Q: What does r2SCAN give for HfSe (I41md, no. 109) (in the unit cell of HfS) (remark: without LO-TO splitting)?
A: The highest phonon wavenumber at q = 0 (without LO–TO splitting) is 274 cm⁻¹.

Q: What does r2SCAN give for V6RhSi (Pm-3, no. 200)?
A: The polycrystalline Poisson's ratio ν (Hill average) is 0.294, the longitudinal sound speed in the polycrystalline material is 7.217 km s⁻¹, the transverse sound velocity vt of the polycrystalline aggregate is 3.898 km s⁻¹ and the Debye temperature from elastic constants is 549.0 K.

Task: estimate the PBEsol result for Ba2La4S7O (R3m, no. 160).
Answer: calculated VBM–CBM gap 2.41 eV

Task: estimate the HSE06 result for ZrWIr6 (P4/mmm, no. 123) (in the unit cell of TaWIr6).
Answer: density of states within about 0.2 eV of the Fermi energy 0.224 states/eV per atom

Q: What does HSE06 give for Cu2Ag2SnSb (P4mm)?
A: The density of states within about 0.2 eV of the Fermi energy is 0.257 states/eV per atom.

Q: What does HSE06 give for Zn2SnSiSb2P2 (P1, no. 1)?
A: The highest Γ-point phonon frequency of the simulation cell is 449.3 cm⁻¹ and the mixing enthalpy with respect to I-4 Zn2SnSiP4 and I-4 Zn2SnSiSb4 is 32.62 meV/atom.

Task: estimate the r2SCAN result for Ag2ZnIn (Cmmm, no. 65).
Answer: calculated VBM–CBM gap 0.00 eV

Task: estimate the PBEsol result for ZrPb3O8 (C222, no. 21) (remark: doubtful).
Answer: directionally averaged hole effective mass (harmonic mean) 5.566 m₀

Q: What does r2SCAN-L give for Hf2GaO (P63/mmc, no. 194)?
A: The density of states within about 0.2 eV of the Fermi energy is 0.588 states/eV per atom.

Task: estimate the rSCAN result for V3Mo2Rh (P4/mmm) (remark: doubtful: it includes the strain energy of another functional's geometry).
Answer: formation energy -0.22 eV atom⁻¹

Task: estimate the PBEsol result for Cd2Zn2SSe3 (Amm2).
Answer: formation energy -0.63 eV atom⁻¹

Q: What does HSE06 give for CaMo2O4 (I41/amd)?
A: The calculated lowest direct band-gap energy E_dir is 2.326 eV and the largest local magnetic moment (spin contribution) is 1.791 Bohr magnetons.

Task: estimate the PBE0 result for Sr2AuAs (Fm-3m, no. 225).
Answer: calculated VBM–CBM gap 1.33 eV

Task: estimate the PBEsol result for KAg2SbSe4 (I-42m, no. 121) ((100)-plane biaxial strain: +1%).
Answer: lowest zone-centre optic mode frequency (negative when imaginary) -25.72 cm⁻¹

Task: estimate the PET-OMat-S+D3(BJ) (machine-learned potential) result for HgZn2S3 (P63mc).
Answer: lowest zone-centre optic mode frequency (negative when imaginary) 22.76 cm⁻¹, direction-averaged lattice contribution to the thermal conductivity at 300 K 2.167 W m⁻¹ K⁻¹, phonon thermal conductivity perpendicular to the c-axis at 300 K 2.825 W m⁻¹ K⁻¹, c-axis lattice thermal conductivity at 300 K 0.851 W m⁻¹ K⁻¹ and directionally averaged lattice thermal conductivity at 300 K without isotope scattering 2.245 W m⁻¹ K⁻¹

Q: What does PBEsol give for RbNa5H6 (P-62m)?
A: The cell volume per atom is 16.0 Å³ per atom.

Q: What does PET-OMAD-S (machine-learned potential) give for CaAuAs (I41md, no. 109)?
A: The shear modulus (VRH average) is 22.00 GPa, the E_Hill is 59.70 GPa, the energy difference ΔE with respect to the P63mc phase is 60.42 meV/atom, the polycrystalline Poisson's ratio ν (Hill average) is 0.357, the longitudinal sound speed in the polycrystalline material is 3.587 km s⁻¹ and the transverse sound velocity vt of the polycrystalline aggregate is 1.694 km s⁻¹.

Q: What does HSE06 give for Li2HgBr4 (I-42m)?
A: The calculated lowest direct band-gap energy E_dir is 3.484 eV.

Q: What does SevenNet-0 (machine-learned potential) give for Zr2GaSb3 (P-4m2, no. 115)?
A: The lowest zone-centre optic mode frequency (negative when imaginary) is 39.97 cm⁻¹.

Task: estimate the LDA (VWN) result for Ru2GaAl (Fm-3m) (on the lattice of Co2GaAl).
Answer: density of states within about 0.2 eV of the Fermi energy 0.659 states/eV per atom and mean Fermi speed 5.964 10⁵ m/s

Task: estimate the LDA result for ScZrGe (P4/nmm).
Answer: density of states within about 0.2 eV of the Fermi energy 0.805 states/eV per atom

Task: estimate the r2SCAN result for TiAg (P-3m1) (4 + 4 superlattice).
Answer: density of states within about 0.4 eV of the Fermi energy 0.775 states/eV per atom

Task: estimate the PET-OMat-S (machine-learned potential) result for Ni3Sb (Pm-3m, no. 221).
Answer: formation energy -0.13 eV atom⁻¹
Experimentally, Ni3Sb (δ, Pmmn) has a formation enthalpy of -75.3 kJ/mol.

Task: estimate the Stillinger-Weber (force field) result for Zn4S3Se (Pmm2, no. 25) (remark: without LO-TO splitting).
Answer: highest phonon wavenumber at q = 0 (without LO–TO splitting) 461 cm⁻¹

Q: What does PET-OMAD-S (machine-learned potential) give for KRhSe2 (R3m, no. 160) ((0001)-plane biaxial strain: +3%)?
A: The cell volume per atom is 23.0 Å³ per atom.

Task: estimate the HISS result for B2 CoFe (Pm-3m).
Answer: density of states within about 0.2 eV of the Fermi energy 0.121 states/eV per atom, spin polarization ratio near the Fermi energy 95.60 % and largest local magnetic moment (spin contribution) 3.416 Bohr magnetons
Experiment gives it an ordered moment of 3 μB (CuZn type, for Fe, ordered state).

Q: What does PET-MAD-S 1.6 (machine-learned potential) give for Ga2BSb3 (Imm2, no. 44)?
A: The formation energy is 0.02 eV atom⁻¹.

Task: estimate the PBEsol result for Ti2SiSb3 (P-4m2).
Answer: calculated VBM–CBM gap 0.00 eV

Q: What does PBEsol give for Ca2BiSb2 (Immm, no. 71) ((100)-plane biaxial strain: -2.4%)?
A: The lowest zone-centre optic mode frequency (negative when imaginary) is 45.02 cm⁻¹.

Q: What does LDA give for Pd3PtS8 (P-3m1, no. 164) (remark: doubtful: it includes the strain energy of another functional's geometry)?
A: The formation energy is -0.42 eV atom⁻¹.

Q: What does PET-OMat-S (machine-learned potential) give for MgWSe4 (P2/c, no. 13)?
A: The lowest zone-centre optic mode frequency (negative when imaginary) is 27.65 cm⁻¹.

Q: What does r2SCAN give for Mg2Ga2PN (Imma, no. 74)?
A: The mean nearest-neighbour distance of P is 2.276 Å.